compound & space group & functional & result \\
\hline
Ni$_6$O$_7$ & P$\bar{1}$ & hybrid DFT (HSE06) & calculated smallest direct band-gap energy E$_g$,dir 1.94 eV \\
Ca3Pt2Sb3 & Cmcm & DFT (r2SCAN) & reflectivity (450 nm) 47 %; reflectivity (550 nm) 41 %; reflectivity (633 nm) 45 %; reflectivity (650 nm) 45 % \\
LiCr$_2$SbO$_6$ & R3 & r2SCAN+U & net spin moment 0.6 μB/atom \\
La$_7$Rh$_4$Pt & Cm & DFT (r2SCAN) & formation energy -0.8 eV/atom \\
CaBi$_3$ & P$\bar{1}$ & r2SCAN+rVV10 & density of states at the Fermi level with spin-orbit coupling 0.29 per eV per atom \\
MgIrCuZn & Pmmm & DFT (r2SCAN) & atomic volume 14 Å3/atom \\
Sn$_4$SbP$_2$ & R$\bar{3}$m & r2SCAN+rVV10 & reflectivity (450 nm) 79 %; reflectivity (550 nm) 76 %; reflectivity (633 nm) 76 %; reflectivity (650 nm) 76 % \\
NaMgIrO$_4$ & Imma & DFT (r2SCAN) & spacing between the uppermost valence band and the next one of like spin 0.00 eV \\